Relaxed structures from a DFT study of the reaction O-H* + SiH3(NiPr2) → O-SiH3* + HNiPr2 (first ligand exchange) on Si(111), with one OH on each top Si atom

They can include metastable forms, forms that only their symmetry keeps from distorting, and reference structures, such as a clean host or a free molecule. Many lattices were held, and may come from another functional. Learned potentials proposed many of the starting structures, and made any amorphous part.

A slab (20 H, 9 O and 55 Si atoms), relaxed in r2SCAN+rVV10 with the first 27 atoms held:
84
Lattice="11.531 0 0 -5.7655 9.9861 0 0 0 27.5" pbc="T T F"
H 1.922 1.11 6
H 5.765 1.11 6
H 9.609 1.11 6
H 0 4.439 6
H 3.843 4.439 6
H 7.687 4.439 6
H -1.922 7.767 6
H 1.922 7.767 6
H 5.765 7.767 6
Si 1.922 1.11 7.495
Si 5.765 1.11 7.495
Si 9.609 1.11 7.495
Si 0 4.438 7.495
Si 3.844 4.438 7.495
Si 7.687 4.438 7.495
Si -1.922 7.767 7.495
Si 1.922 7.767 7.495
Si 5.766 7.767 7.495
Si 0 0 8.28
Si 3.844 0 8.28
Si 7.687 0 8.28
Si -1.922 3.329 8.28
Si 1.922 3.329 8.28
Si 5.766 3.329 8.28
Si -3.844 6.657 8.28
Si 0 6.657 8.28
Si 3.844 6.657 8.28
Si 3.846 0.006 10.634
Si -1.916 3.328 10.622
Si 1.921 3.33 10.627
Si 5.761 3.333 10.62
Si -3.839 6.656 10.631
Si -0.008 6.664 10.631
Si 3.847 6.656 10.626
Si -5.758 9.983 10.624
Si 1.919 9.977 10.623
Si 0.002 2.213 11.41
Si 3.844 2.228 11.418
Si 7.687 2.215 11.369
Si -1.921 5.541 11.425
Si 5.77 5.547 11.412
Si 1.916 5.553 11.396
Si -3.839 8.876 11.421
Si -0.001 8.88 11.435
Si 3.849 8.877 11.4
Si 7.686 2.188 13.7
Si 1.904 5.537 13.74
Si 3.85 8.859 13.748
Si -0.016 2.205 13.762
Si 3.845 2.226 13.774
Si -1.936 5.532 13.785
Si 5.77 5.533 13.766
Si -3.844 8.888 13.778
Si 0.001 8.87 13.8
Si 1.915 1.131 14.548
Si 5.774 1.115 14.54
Si 9.588 1.083 14.524
Si -0.01 4.421 14.539
Si 7.678 4.373 14.524
Si 3.825 4.451 14.537
Si 1.939 7.743 14.536
Si -1.937 7.758 14.547
Si 5.77 7.755 14.53
O 9.498 0.985 16.187
O 5.816 1.11 16.208
O 1.823 1.232 16.21
O 7.654 4.112 16.179
O -0.068 4.438 16.208
O 3.77 4.441 16.208
O 2.014 7.625 16.204
O 5.694 7.725 16.18
O -2.063 7.79 16.215
H 9.369 1.828 16.64
H 6.065 1.956 16.602
H 0.631 3.934 16.642
H 3.533 5.291 16.601
H 2.578 0.881 16.696
H 7.624 4.898 16.743
H -1.322 7.404 16.696
H 2.239 8.449 16.655
Si 6.339 7.651 17.672
H 7.166 6.419 17.814
H -4.351 8.827 17.974
H 5.223 7.558 18.642

A slab (20 H, 9 O and 55 Si atoms), relaxed in r2SCAN+rVV10 with the first 27 atoms held:
84
Lattice="11.531 0 0 -5.7655 9.9861 0 0 0 27.5" pbc="T T F"
H 1.922 1.11 6
H 5.765 1.11 6
H 9.609 1.11 6
H 0 4.439 6
H 3.844 4.439 6
H 7.687 4.439 6
H -1.922 7.768 6
H 1.922 7.768 6
H 5.765 7.768 6
Si 1.922 1.11 7.495
Si 5.766 1.11 7.495
Si 9.609 1.11 7.495
Si 0 4.438 7.495
Si 3.844 4.438 7.495
Si 7.687 4.438 7.495
Si -1.922 7.767 7.495
Si 1.922 7.767 7.495
Si 5.766 7.767 7.495
Si 0 0 8.28
Si 3.844 0 8.28
Si 7.687 0 8.28
Si -1.922 3.329 8.28
Si 1.922 3.329 8.28
Si 5.766 3.329 8.28
Si -3.844 6.658 8.28
Si 0 6.658 8.28
Si 3.844 6.658 8.28
Si 0.002 0.005 10.629
Si 3.846 0 10.63
Si -1.915 3.329 10.625
Si 1.922 3.326 10.626
Si 5.767 3.332 10.621
Si -0.006 6.66 10.628
Si 3.85 6.657 10.628
Si 7.685 6.659 10.63
Si 1.921 9.977 10.624
Si 0.003 2.221 11.426
Si 3.849 2.222 11.405
Si 7.69 2.214 11.38
Si -1.926 5.546 11.414
Si 1.921 5.549 11.391
Si 5.769 5.544 11.422
Si -3.844 8.879 11.416
Si 0.001 8.875 11.426
Si 3.848 8.877 11.41
Si 7.694 2.18 13.716
Si 1.915 5.52 13.734
Si 0.006 2.195 13.786
Si 3.86 2.202 13.754
Si -1.933 5.518 13.769
Si 5.768 5.523 13.781
Si 0.007 8.848 13.787
Si -3.837 8.867 13.771
Si 3.849 8.856 13.762
Si 1.946 1.096 14.547
Si 5.783 1.086 14.533
Si 9.602 1.082 14.54
Si -0.002 4.417 14.539
Si 3.827 4.415 14.531
Si 7.685 4.371 14.53
Si -1.925 7.731 14.542
Si 1.939 7.72 14.535
Si 5.771 7.751 14.536
O 2.002 1.008 16.21
O 5.817 1.017 16.2
O 9.528 0.993 16.204
O 7.69 4.138 16.187
O 3.762 4.327 16.202
O 0.012 4.351 16.208
O -1.955 7.606 16.211
O 1.982 7.553 16.2
O 5.704 7.741 16.186
H 5.973 1.861 16.64
H 3.429 5.124 16.633
H -0.059 5.206 16.65
H 9.455 1.843 16.656
H 2.108 1.853 16.664
H 7.645 4.932 16.738
H -1.947 8.446 16.688
H 2.104 8.374 16.692
Si 6.362 7.653 17.67
H 7.053 6.343 17.843
H -4.189 8.734 17.91
H 5.269 7.722 18.667

A slab (20 H, 9 O and 55 Si atoms), relaxed in r2SCAN+rVV10 with the first 27 atoms held:
84
Lattice="11.531 0 0 -5.7655 9.9861 0 0 0 27.5" pbc="T T F"
H 1.922 1.11 6
H 5.765 1.11 6
H 9.609 1.11 6
H 0 4.439 6
H 3.843 4.439 6
H 7.687 4.439 6
H -1.922 7.767 6
H 1.922 7.767 6
H 5.765 7.767 6
Si 1.922 1.11 7.495
Si 5.765 1.11 7.495
Si 9.609 1.11 7.495
Si 0 4.438 7.495
Si 3.844 4.438 7.495
Si 7.687 4.438 7.495
Si -1.922 7.767 7.495
Si 1.922 7.767 7.495
Si 5.766 7.767 7.495
Si 0 0 8.28
Si 3.844 0 8.28
Si 7.687 0 8.28
Si -1.922 3.329 8.28
Si 1.922 3.329 8.28
Si 5.766 3.329 8.28
Si -3.844 6.657 8.28
Si 0 6.657 8.28
Si 3.844 6.657 8.28
Si 0.001 0.004 10.628
Si 3.846 0.003 10.632
Si -1.915 3.33 10.625
Si 1.924 3.324 10.625
Si 5.764 3.331 10.621
Si -3.845 6.658 10.629
Si -0.008 6.66 10.627
Si 3.85 6.658 10.628
Si 1.921 9.975 10.623
Si 0.003 2.22 11.423
Si 3.849 2.223 11.416
Si 7.689 2.213 11.37
Si -1.927 5.546 11.421
Si 1.92 5.548 11.382
Si 5.77 5.545 11.421
Si -3.843 8.878 11.41
Si 0 8.875 11.426
Si 3.847 8.877 11.415
Si 7.692 2.177 13.702
Si 1.913 5.518 13.72
Si 0.003 2.193 13.781
Si 3.858 2.206 13.771
Si -1.933 5.517 13.779
Si 5.769 5.524 13.78
Si 0.003 8.847 13.787
Si -3.839 8.866 13.762
Si 3.846 8.855 13.771
Si 1.94 1.091 14.547
Si 5.787 1.084 14.534
Si 9.598 1.086 14.539
Si 0.003 4.414 14.536
Si 3.826 4.426 14.534
Si 7.682 4.361 14.526
Si -1.931 7.734 14.543
Si 1.933 7.713 14.53
Si 5.773 7.751 14.537
O 1.979 0.981 16.209
O 5.843 1.012 16.2
O 9.518 1.025 16.202
O 7.683 4.101 16.181
O 0.036 4.343 16.205
O 3.758 4.382 16.204
O 1.968 7.521 16.195
O -1.97 7.626 16.213
O 5.717 7.75 16.186
H 6.041 1.849 16.637
H 9.404 1.88 16.634
H 0.004 5.199 16.649
H 3.398 5.182 16.607
H 2.002 1.821 16.681
H 7.616 4.886 16.743
H 2.054 8.338 16.701
H -1.988 8.471 16.681
Si 6.355 7.602 17.673
H 7.058 6.294 17.804
H -4.211 8.682 17.97
H 5.248 7.619 18.656
